Computed values

rhombohedral BaF6Sn [No. 148] by r2SCAN meta-GGA => average volume per atom 15 Å3/atom
6H-SZn [No. 186], Al_Zn defect, growth environment in which the defect forms most readily, lattice site 2b (1/3, 2/3, 0.17) by r2SCAN with HSE06 band edges => defect formation energy at the valence band maximum (q = +1) -2.02 eV, defect formation energy at the valence band maximum (q = 0) 1.33 eV, defect formation energy at the valence band maximum (q = -1) 5.19 eV